DFT results

Crystal & System & Functional & Remark & Result \\
\hline
SiO2 (amorphous, 4.1 surface OH per nm²) & F atom (in CF2; bonded to C; one of 2 alike) of reacted CF2 (inserted into a surface Si-O bond), coverage 0.69 per nm² & r²SCAN ΔSCF on r²SCAN+rVV10 geometries & its lab check passed, but had no case like this; one small patch, and a learned potential made the glass; the surface is metastable, as it has a lower form; other products may be lower & F 1s core-level binding energy (CLBE, from the surface's pre-adsorption vacuum level, aligned to one measured peak) 692.31 eV \\
Al2O3 (amorphous, 7.2 surface OH per nm²) & F atom (in F2S; bonded to S; one of 2 alike) of reacted SF4 (split into F2OS (with O from the slab, with no bond to the surface), HF (with H from the slab, with no bond to the surface) and F (on Al)), coverage 0.90 per nm² & HSE06 ΔSCF on r²SCAN+rVV10 geometries & its lab check passed, but had no case like this; one small patch, and a learned potential made the glass; the surface is metastable, as it has a lower form; other products may be lower & F 1s core-level binding energy (CLBE, from the surface's pre-adsorption vacuum level, aligned to one measured peak) 692.11 eV \\
pristine Rh(111) & F atom (bonded to Rh of the surface; one of 2 alike) of reacted SF6 (split into F3S (on Rh) and 3 × F (on Rh)), coverage 1.01 per nm² & RPBE ΔSCF on r²SCAN+rVV10 geometries & its lab check passed, but had no case like this; other products may be lower & F 1s core-level binding energy relative to EF (calibrated against one experimental peak) 682.82 eV \\
hydroxylated (-111) face of monoclinic-phase HfO2 bearing 2.3 terminal and 2.3 bridging OH groups per square nanometer & F atom (bonded to Hf of the surface; accepting an H bond from O) of reacted NF3 (split into FN (on O) and 2 × F (on Hf)), coverage 0.76 per nm² & HSE06 ΔSCF on r²SCAN+rVV10 geometries & its lab check passed, but had no case like this; other products may be lower & F 1s core-level binding energy (CLBE, from the surface's pre-adsorption vacuum level, aligned to one measured peak) 688.52 eV \\
gaseous aluminium trifluoride (AlF3) & F atom (bonded to Al; one of 3 alike), isolated molecule & r²SCAN ΔSCF on r²SCAN+rVV10 geometries & its lab check passed, but lacked some of these elements & F 1s binding energy (referenced to the vacuum level, calibrated to one measured line) 693.13 eV; F 1s binding energy minus that of F bonded to H in gaseous HF -1.17 eV; initial-state contribution to the fluorine 1s chemical shift from fluorine bonded to hydrogen in HF vapour -0.10 eV; core-hole screening part of the F 1s CLS relative to F bonded to H in an isolated HF molecule -1.07 eV \\
clean TiN(100) surface & F atom (in C4F5; bonded to C; one of 4 alike) of reacted hexafluorobutadiene (split into C4F5 (on Ti) and F (on Ti)), coverage 0.86 per nm² & PBEsol ΔSCF on r²SCAN+rVV10 geometries & its lab check passed, but had no case like this; other products may be lower; the hole is probably overscreened in this small cell; a charge-transfer final state, so the main line may lie higher & F 1s core-level binding energy relative to EF (calibrated against one experimental peak) 688.52 eV \\
bare W(110) & F atom (in F5Mo; bonded to Mo, and to W of the surface; one of 4 alike) of the adsorbed product of the step MoF6 → MoF5* + F*, coverage 0.88 per nm² & RPBE ΔSCF on r²SCAN+rVV10 geometries & its lab check passed, but had no case like this; the product may have lower forms & F 1s core-level binding energy relative to EF (calibrated against one experimental peak) 684.03 eV \\
(111)-oriented CoSi2 with a bare surface ending in the atomic planes Si, Co, Si & F atom (bonded to C; one of 6 alike) of intact adsorbed hexafluoroacetylacetone (enol), coverage 0.91 per nm² & r²SCAN ΔSCF on r²SCAN+rVV10 geometries & its lab check passed, but had no case like this & F 1s core-level binding energy relative to EF (calibrated against one experimental peak) 687.09 eV \\
bare m-ZrO2(-111) surface & F atom (bonded to 2 Zr of the surface) of reacted F2 (split into 2 × F (on Zr)), coverage 0.75 per nm² & HSE06 ΔSCF on r²SCAN+rVV10 geometries & its lab check passed, but had no case like this; other products may be lower & F 1s core-level binding energy (CLBE, from the surface's pre-adsorption vacuum level, aligned to one measured peak) 689.68 eV \\
pristine Cu(111) & F atom (bonded to 2 Cu of the surface) of intact adsorbed IF5, coverage 1.14 per nm² & RPBE ΔSCF on r²SCAN+rVV10 geometries & its lab check passed, but had no case like this; partly dissociated, with a bond stretched by over 18% & F 1s core-level binding energy relative to EF (calibrated against one experimental peak) 682.99 eV \\
TaN(100) (cubic, clean, distorted) & F atom (bonded to Ta of the surface; F-surface Ta 1.88 Å) of reacted NF3 (split into N (on Ta) and 3 × F (on Ta)), coverage 0.65 per nm² & PBEsol ΔSCF on r²SCAN+rVV10 geometries & its lab check passed, but had no case like this; the thin slab distorts; the surface is metastable, as it has a lower form; the slab is probably too thin, so it may be 0.4 eV off; other products may be lower & F 1s core-level binding energy relative to EF (calibrated against one experimental peak) 685.27 eV \\
β-Si3N4(0001) slab terminated by 6.0 NH2 and 6.0 NH per square nanometer of surface & F atom (in a molecule with no bond to the surface; bonded to H; accepting an H bond from N, donating an H bond to N) of intact adsorbed HF, coverage 0.67 per nm² & r²SCAN ΔSCF on r²SCAN+rVV10 geometries & its lab check passed, but had no case like this & F 1s core-level binding energy (CLBE, from the surface's pre-adsorption vacuum level, aligned to one measured peak) 688.95 eV \\
clean NiSi(010) surface (indexed in Pnma with b as the shortest axis) & F atom (in C4F6, which has no bond to the surface; bonded to C; F-C 1.34 Å; one of 4 alike) of reacted octafluorocyclobutane (split into C4F6 (with no bond to the surface) and 2 × F (on Si)), coverage 0.89 per nm² & RPBE ΔSCF on r²SCAN+rVV10 geometries & its lab check passed, but had no case like this; the thin slab distorts; the surface is metastable, as it has a lower form; other products may be lower; a charge-transfer final state, so the main line may lie higher & F 1s core-level binding energy relative to EF (calibrated against one experimental peak) 687.87 eV \\
bare C54-phase TiSi2(001) & F atom (bonded to Mo, and to Ti of the surface; one of 3 alike) of intact adsorbed MoF6, coverage 0.64 per nm² & RPBE ΔSCF on r²SCAN+rVV10 geometries & its lab check passed, but had no case like this; the thin slab distorts; the surface is metastable, as it has a lower form; partly dissociated, with a bond stretched by over 18%; at best metastable, as a reacted form is lower; a bond of the surface opens & F 1s core-level binding energy relative to EF (calibrated against one experimental peak) 684.15 eV \\
bare amorphous InGaZnO4 & F atom (bonded to Zn and Ga of the surface) of reacted CF2 (split into CF (on Ga and O) and F (on Ga and Zn)), coverage 0.86 per nm² & r²SCAN ΔSCF on r²SCAN+rVV10 geometries & its lab check passed, but had no case like this; one small patch, and a learned potential made the glass; other products may be lower & F 1s core-level binding energy (CLBE, from the surface's pre-adsorption vacuum level, aligned to one measured peak) 690.20 eV \\
bare RuAl(110) & F atom (bonded to Al of the surface; one of 2 alike) of reacted ClF3 (split into Cl (on Al and Ru), F (on Al and Ru) and 2 × F (on Al)), coverage 1.00 per nm² & r²SCAN ΔSCF on r²SCAN+rVV10 geometries & its lab check passed, but had no case like this; other products may be lower & F 1s core-level binding energy relative to EF (calibrated against one experimental peak) 684.12 eV \\
clean Si(100)-p(2×2) with buckled dimers & F atom (bonded to Si of the surface) of reacted SiF4 (split into F3Si (on Si) and F (on Si)), coverage 0.85 per nm² & HSE06 ΔSCF on r²SCAN+rVV10 geometries & its lab check passed, but had no case like this; other products may be lower & F 1s core-level binding energy (CLBE, from the surface's pre-adsorption vacuum level, aligned to one measured peak) 690.39 eV \\
Ru(0001) with 1 ML of H in fcc sites & F atom (in C4HF6; bonded to C; F-C 1.31 Å; one of 2 alike) of reacted hexafluorobutadiene (turned into C4HF6 (with H from the slab, on Ru)), coverage 0.99 per nm² & PBEsol ΔSCF on r²SCAN+rVV10 geometries & its lab check passed, but had no case like this; other products may be lower & F 1s core-level binding energy relative to EF (calibrated against one experimental peak) 687.60 eV \\
hydroxylated wurtzite ZnO(0001), with 5.6 bridging OH per nm² & F atom (in C2F3O2; bonded to C; one of 3 alike) of the adsorbed product of the step OH* + CF3COOH → O2CCF3* + H2O, coverage 0.92 per nm² & r²SCAN ΔSCF on r²SCAN+rVV10 geometries & its lab check passed, but had no case like this; the slab has an unscreened polarization field; the slab's own field lowers the top's lines by roughly 0.2 eV against the substrate's; the product may have lower forms & F 1s core-level binding energy (CLBE, from the surface's pre-adsorption vacuum level, aligned to one measured peak) 692.05 eV \\
HfO2-on-SiO2 dielectric stack on the (001) surface of silicon & added F atom (bonded to 1 Si at 1.60 Å; 0.4 Å into the amorphous SiO2 from the Si/SiO2 interface at the channel's upper face) at a Si dangling bond (backed by two Si and one O) with added F (charge 0; 0.2 Å into the Si from the Si/SiO2 interface at the channel's upper face) in a stack & r²SCAN ΔSCF on HSE06 geometries & atoms' shifts narrowly missed their lab check; one small model of the interface & F 1s BE (vs. Si VBM, calibrated to one measured peak) 685.50 eV \\
fluorinated bixbyite In2O3(111), with 10.1 F per nm² & surface F atom (bonded to In; level with the surface's top heavy atom) & r²SCAN ΔSCF on r²SCAN+rVV10 geometries & its lab check passed, but had no case like this; one of several forms of this termination & F 1s binding energy (referenced to the vacuum level, calibrated to one measured line) 688.70 eV \\
pristine Mo(110) & F atom (bonded to C; F-C 1.38 Å; one of 3 alike) of intact adsorbed hexafluoroacetylacetone (enol), coverage 0.89 per nm² & PBEsol ΔSCF on r²SCAN+rVV10 geometries & its lab check passed, but had no case like this & F 1s core-level binding energy relative to EF (calibrated against one experimental peak) 687.46 eV \\
gaseous xenon difluoride (XeF2) & F atom (bonded to Xe; one of 2 alike), isolated molecule & r²SCAN ΔSCF on r²SCAN+rVV10 geometries & its lab check passed, but lacked some of these elements & F 1s binding energy (referenced to the vacuum level, calibrated to one measured line) 691.34 eV; F 1s binding energy minus that of F bonded to H in gaseous HF -2.97 eV; initial-state contribution to the fluorine 1s chemical shift from fluorine bonded to hydrogen in HF vapour -0.23 eV; core-hole screening part of the F 1s CLS relative to F bonded to H in an isolated HF molecule -2.74 eV \\
clean NiAl(110) surface & F atom (bonded to 2 Al of the surface; one of 2 alike) of reacted NF3 (split into N (on Al and Ni) and 3 × F (on Al)), coverage 1.08 per nm² & r²SCAN ΔSCF on r²SCAN+rVV10 geometries & its lab check passed, but had no case like this; other products may be lower & F 1s core-level binding energy relative to EF (calibrated against one experimental peak) 685.11 eV \\